{"formula": "Cu2GaScO4", "sg": "P-3m1", "case": "+1.8% shear strain between [11-20] and [0001]", "xc": "PBEsol", "E(ε) − E(0) [meV per atom]": 0.270, "τ [GPa]": 0.401}